DFT results

According to transition-state theory on r2SCAN+rVV10 (no better than guessing on published processes), the initial uptake of tricarbonyl(trimethylenemethane)ruthenium with no inhibitor on bare Ru(0001) versus amorphous TiO2 with 4.1 OH per nm² (precursor at 10 Pa) (remark: this method missed its lab check on sticking probabilities; first steps on ideal surfaces, not a film's selectivity; one patch of a glass that a learned potential made; the limits are for a further step that takes 1 s or no time; this approach missed its lab check on selectivity; uptake on Ru(0001) may be too high) has a lower limit of log10 of the uptake-rate ratio Ru(0001)/TiO2 at 350 °C of 7.7 and an upper limit of log10 of the uptake rate on Ru(0001) over that on TiO2 at 350 °C of 9.6.